Calculated properties

[r2SCAN+rVV10] zinc blende Al0.67Sc0.33N with Zn on 4.17% of the cation sites and O on 4.17% of the anion sites, stress-free, one quasi-random Al30Sc16Zn2N46O2 cell: mean Bader charge of Al = 2.48 e, mean Bader charge of Sc = 1.87 e, mean Bader charge of Zn = 1.05 e, mean Bader charge of N = -2.25 e, mean Bader charge of O = -1.51 e